We ran DFT (r2SCAN) on TiPdSi (space group #62) and found that its crystallographic density Dx is 6.87 g/cm³, its energy relative to competing phases is -92 meV per atom, its cohesion energy is 5.35 eV/atom and its electronic DOS g(EF) is 0.13 per eV per atom. Measurements on Mg3Bi2 (P-3m1) find a density of 5.945 g/cm³ (298 K). We ran DFT (r2SCAN) on alpha-trimagnesium dibismuthide and found that its crystallographic density Dx is 5.84 g/cm³, its energy relative to competing phases is 7 meV per atom and its cohesion energy is 2.26 eV/atom. When V3Zn (space group #223) is calculated with OFR2, the average volume per atom is 13 Å³/atom. We ran DFT (r2SCAN) on silicon(IV) oxide (space group #72) and found that its magnetization M is 0.0 μB per atom. We ran DFT (r2SCAN) on F in an interstitial position in Hf4CN3 (space group #166) and found that its Eb of one added F atom is 0.31 eV, its V(host + one F atom) − V(host) is 11.6 Å³ and its F-induced change in net cell magnetic moment (one atom added) is 0.00 Bohr magnetons. We ran DFT (r2SCAN) on Sc2GaS (space group #63) and found that its magnetization M is 0.0 μB per atom. We ran DFT (r2SCAN) on SrAu9Zn2 (space group #141) and found that its crystallographic density Dx is 14.56 g/cm³, its energy relative to competing phases is 16 meV per atom, its cohesion energy is 3.25 eV/atom and its electronic DOS g(EF) is 0.31 per eV per atom. When La2FeN3 (space group Immm) is calculated with r²SCAN+rVV10, the heat of formation is -1.3 eV/atom. When scandium(I) chloride (space group #166) is calculated with rev-vdW-DF2 (remark: the magnetic order is undecided), the magnetization M is 0.4 μB per atom. We ran hybrid DFT (HSE06) on pyrochlore indium digermanate (remark: or more) and found that its minimum vertical separation between the two lowest conduction bands near the CBM (HSE06) is 3 eV. We ran DFT (r2SCAN) on chalcopyrite ZnSiSb2 and found that its high-frequency dielectric constant ε∞ (r2SCAN) is 14.38. We ran DFT (r2SCAN) on Cs2Sr3Cl8 (space group #12) and found that its high-frequency dielectric constant ε∞ is 2.28. When Ba3Sn2P4 (space group #14) is calculated with hybrid DFT (HSE06), the computed band-gap energy is 1.3 eV. We ran DFT (r2SCAN) on Cu2MnSn (space group #225) and found that its E_form of the lowest-energy stoichiometric antisite pair is 0.55 eV. When caesium hexahydroperoxostannate (space group #147) is calculated with r²SCAN+rVV10, the magnetization M is 0.0 μB per atom. We ran HSE06+D3 on calcium hexafluoroarsenate (space group #115) and found that its magnetization M is 0.0 μB per atom. When MgNi2Si2 (space group #63) is calculated with DFT (r2SCAN), the magnetization M is 0.0 μB per atom. We ran r²SCAN, against HSE06's band edges on Fe replacing Ti in monoclinic lanthanum dititanate and found that its EC − ED is 2.79 eV, its acceptor transition level relative to the valence band maximum is 1.88 eV and its trap depth of the deepest defect level, relative to the nearest band edge is 1.88 eV. We ran DFT (r2SCAN) on B in an interstitial position in A15 Nb3Si (space group #223) and found that its Eb of one added B atom is -0.72 eV, its V(host + one B atom) − V(host) is 9.8 Å³ and its B-induced change in net cell magnetic moment (one atom added) is 0.00 Bohr magnetons. We ran DFT (r2SCAN) on Mg2Rh3In (space group Cmmm) and found that its magnetization M is 0.0 μB per atom. When SrZn4O5 (space group P3m1) is calculated with r²SCAN+rVV10, the average volume per atom is 13 Å³/atom. When La3YO6 (space group #148) is calculated with hybrid DFT (HSE06), the computed min. direct gap is 5.40 eV, the bandgap calculated with spin–orbit coupling (SOC) is 5.37 eV, the crystallographic density Dx is 5.75 g/cm³ and the energy relative to competing phases is 1 meV per atom. We ran DFT (r2SCAN) on a neutral Al vacancy in SrAg4Al6 (space group #187) (at the Al-rich extreme) and found that its formation energy is 0.7 eV. We ran DFT (r2SCAN) on gadolinium scandium oxide (space group #185) and found that its shear modulus G is 73 GPa and its Young's modulus of elasticity is 189 GPa. When the Sr2Cd3 (010) surface (space group #63) is calculated with RPBE (remark: relaxed again to a volume 8% larger than its try's), the adsorption energy of atomic oxygen at the GGA-RPBE level is -1.31 eV. When the (11-20) surface of Ca7Mg4PdO12 (space group P3m1) is calculated with DFT (r2SCAN), the specific surface energy is 1.0 J m-2. We ran hybrid DFT (HSE06) on BiScTeO6 (space group #163) and found that its computed band-gap energy is 3.5 eV. When Sc8OsV7O32 (space group C2) is calculated with DFT (r2SCAN), the average volume per atom is 10 Å³/atom. We ran DFT (r2SCAN) on the Al4TiO8 (20-1) surface (space group #12) and found that its H2O adsorption energy at a metal or metalloid cation site is -1.55 eV, its NH3 adsorption energy at a metal or metalloid cation site is -1.58 eV and its ΔΔE_ads(H2O − NH3) at a metal/metalloid ion site is 0.03 eV. When PbSn4Te5 (space group #139) is calculated with r²SCAN+rVV10, the crystallographic density Dx is 6.80 g/cm³, the energy relative to competing phases is 4 meV per atom and the cohesion energy is 3.27 eV/atom. We ran DFT (r2SCAN) on Ti16GeSi31 (space group C2) and found that its average volume per atom is 14 Å³/atom. We ran B3LYP on PbMg8Hg7O16 (space group #12) and found that its computed band-gap energy is 1.2 eV.